First-principles data

Formula; Symmetry; Case; Functional; Remark; Result
the reaction Ni(CH2CHCH2)(Cp)* → Ni(CH2CHCH2)* + (Cp)* on Ni(111); -; -; harmonic transition-state theory on r2SCAN+rVV10//rev-vdW-DF2; "the same calculation in rev-vdW-DF2 missed its lab check on barriers; the saddle is mainly another motion than the bond's breaking"; "log10 of the forward rate coefficient in s⁻¹ at 200 °C 7.5; log10 of the forward rate coefficient in s⁻¹ at 300 °C 8.3; log10 of the forward rate coefficient in s⁻¹ at 400 °C 8.9; log10 of the reverse rate coefficient in s⁻¹ per surface site at 300 °C, for unit coverages of the reacting species -4.7; log₁₀ of the surface reaction probability per collision from the gas phase at 300 °C 0.0"
amorphous InGaZnO4 with 6.9 OH per nm²; -; "F atom (bonded to Ga of the surface; accepting an H bond from O) of reacted NF3 (split into FNO (with O from the slab, with no bond to the surface), F (on Ga and Zn) and F (on Ga)), coverage 0.86 per nm²"; PBEsol ΔSCF on r2SCAN+rVV10 geometries; "its lab check passed, but had no case like this; one small patch, and a learned potential made the glass; the surface is metastable, as it has a lower form; other products may be lower"; EB(F 1s) (adsorbate-free surface E_vac = 0, calibrated to one experimental line) 689.13 eV
beta-Si3N4; P63/m; Mg on Si's site next to a vacancy of N, charge +1, Cs symmetry, local vibrational mode: the highest of 2, mostly of atoms other than the defect's Mg; HSE06 at r2SCAN's lattice; -; wave number within the harmonic approximation 1207 cm⁻¹
Ru(0001) with O adatoms occupying 25% of the hcp hollow sites in a (2×2) array; -; inhibitor layer of (dimethylamino)trimethylsilane (bound by SiMe3(NMe2) → SiC3H9* + C2H6N*), surface cell area 1.76 nm²; rev-vdW-DF2//r2SCAN+rVV10; r2SCAN+rVV10 missed its lab check on layers' densities and losses; saturation density of molecules, until sites are exhausted or further molecules bind over 0.7 eV more weakly than the first 1.1 molecules per nm²
Σ5 (210)[001] symmetric tilt grain boundary in CsCl-type RhAl; -; -; r2SCAN; not checked against measurements; "GB energy 1.694 J/m^2; ΔV/A 0.42 Å"
amorphous-phase In2O3; -; "In atom (bonded to 6 O; 3.76 Å from the defect) at interstitial H (charge -1; as H on metal; nearest metals In at 1.8 Å, In at 1.9 Å, In at 2.8 Å, In at 2.9 Å and In at 3.5 Å)"; r2SCAN; "not checked against measurements; a learned potential made the glass; usually not the lowest form at this charge; without the cell's charged background, about 0.2 eV higher per unit of positive charge; with the core hole its sign may differ"; "initial-state In 1s core-level binding energy shift relative to the In average in the defect-free film -0.12 eV; initial-state ΔBE(In 1s) vs. the same atom without the defect 0.05 eV"
wurtzite ZnO doped with Ti (4.17% of cation sites), charge-compensated by cation vacancies (4.17% of cation sites); -; single-domain, fully relaxed Zn44Ti2O48 supercell, one special quasi-random structure; LDA; the same calculation in r2SCAN+rVV10 missed its lab check; "piezoelectric strain constant d33 14.2 pm/V; piezoelectric strain constant d31 -6.9 pm/V; piezoelectric strain constant d15 -13.6 pm/V; effective piezoelectric coefficient d33,f of a clamped film along c 6.94 pm/V"
baddeleyite-type hafnium(IV) oxide; -; nitrogen-nitrogen pair (N(O)–N(O)), charge +3, at a 3-fold site of O, C1 symmetry, local vibrational mode: the only one, mainly a stretch of N-N; PBEsol at r2SCAN's lattice; its lab check passed, but had no case like this; wave number within the harmonic approximation 1825 cm⁻¹